First-principles data

Formula  Symmetry  System  Functional  Remark  Volume [Å³ per atom]
tetragonal WZrSe5  No. 107  -  PBE  doubtful  41.2
monoclinic PdPtTe4  No. 12  under biaxial strain of -0.8% in the (001) plane  PET-MAD-S 1.6 (machine-learned potential)  -  25.7